First-principles data

CuO2Sn (P4mm, no. 99)
functional: optB88-vdW+U
density of states within about 0.2 eV of the Fermi level: 0.483 states/eV per atom
mean Fermi velocity: 3.022 10⁵ m/s

MnP-type GePt(010), d_slab = 3.7 Å
functional: DFT (PBE)
density of states within about 0.4 eV of the Fermi level: 0.350 states/eV per atom